{"formula": "(-111) surface of monoclinic HfO2, hydroxylated with 2.3 terminal and 2.3 bridging OH groups per nm², after exchange of OH for F at 3.1 per nm²", "case": "recoil ejection of HfF from the surface, kick along the outward normal to the group HfF as a whole, which has 5 Hf-O and 1 Hf-F bonds to the surface and whose Hf lies 1.85 Å below the highest atom, 1.31 nm² cell at 0 K", "xc": "r²SCAN", "mean Bader charge on the bonded O neighbors before the kick [e]": -1.31}